DFT results

Au$_{7}$La$_{3}$Si$_{4}$ [C2/m] by r²SCAN => spectral width of the hyperbolic regime 0.00 eV, average interband ε₂ between 800 and 2500 nm 33
Pt$_{6}$Y$_{2}$Si [C2/m] by r²SCAN => spectral width of the hyperbolic regime 0.00 eV, average interband ε₂ between 800 and 2500 nm 36
AuPtMg$_{2}$La [I4mm] by r²SCAN => spectral width of the hyperbolic regime 0.00 eV, average interband ε₂ between 800 and 2500 nm 39
Zn$_{6}$AuPt$_{5}$ [Cmmm] by r²SCAN => spectral width of the hyperbolic regime 0.00 eV, average interband ε₂ between 800 and 2500 nm 14
AuAg$_{2}$Mg$_{8}$ [C2/m] by r²SCAN => spectral width of the hyperbolic regime 0.00 eV, average interband ε₂ between 800 and 2500 nm 41
Sr2MgZn2 [C2/c] by r²SCAN => spectral width of the hyperbolic regime 0.00 eV, average interband ε₂ between 800 and 2500 nm 45
SnPd$_{2}$LaAs [P4/nmm] by r²SCAN => spectral width of the hyperbolic regime 0.00 eV, average interband ε₂ between 800 and 2500 nm 32
AlPtMn [P6$_{3}$/mmc] by r²SCAN => spectral width of the hyperbolic regime 0.00 eV, average interband ε₂ between 800 and 2500 nm 21